{"formula": "intermetallic Co3PdNi", "sg": "#160", "case": "(11-20) surface plane, 8.9 Å film", "xc": "HSE06 hybrid DFT", "remark": "doubtful: it includes the strain energy of another functional's geometry", "γ_surf [J m⁻²]": 1.30}
{"formula": "iron arsenide Fe3As", "sg": "#223", "case": "Si_{As} center, 1 in 8", "xc": "DFT (PBEsol)", "electronic density of states near the Fermi level (within about 0.4 eV) [states/eV per atom]": 0.687, "spin polarization near EF [%]": -28.38, "maximum site-projected spin moment [μ_B]": 2.285}
{"formula": "Pd8SbP2", "sg": "C2/m", "case": "(100) surface, 3.5 Å film", "xc": "PET-OMAD-S (machine-learned potential)", "γ_surf [J m⁻²]": 1.42}
{"formula": "intermetallic Ce2Pd2Pb", "sg": "#127", "case": "(100) surface plane, 11.7 Å film", "xc": "DFT (PBEsol)", "electronic density of states near the Fermi level (within about 0.2 eV) [states/eV per atom]": 3.925}
{"formula": "Mg4Zn2S4TeSe", "sg": "Cm", "xc": "PET-MAD-S 1.6+D3(BJ) (machine-learned potential)", "shear modulus (VRH average) [GPa]": 21.25, "VRH Young's modulus [GPa]": 56.88, "highest Gamma-point phonon wavenumber of the calculated cell [cm⁻¹]": 361.2, "mixing energy relative to Mg2ZnS2Se and Mg2ZnS2Te in the Cmc21 structure [meV atom⁻¹]": 4.628, "Poisson's ratio νH in the Hill approximation": 0.338, "longitudinal wave velocity of the polycrystalline aggregate [km/s]": 5.101}
{"formula": "Rb3K5Pd4S4Se4", "sg": "P1", "xc": "r2SCAN meta-GGA", "remark": "doubtful", "directionally averaged hole effective mass (harmonic mean) [m0]": 1.348}
{"formula": "intermetallic YNi3Zn2", "sg": "#65", "case": "O_{i}[0] center, 36-atom cell", "xc": "HSE06 hybrid DFT", "electronic density of states near the Fermi level (within about 0.4 eV) [states/eV per atom]": 0.415}
{"formula": "Zr2O", "sg": "P-31m", "case": "neutral O vacancy (site 1 of 2), 27-atom cell", "xc": "BEEF-vdW", "remark": "doubtful: the average over energy may be far from the value at the Fermi level itself, and can even change the other way", "electronic density of states near the Fermi level (within about 0.4 eV) [states/eV per atom]": 0.552}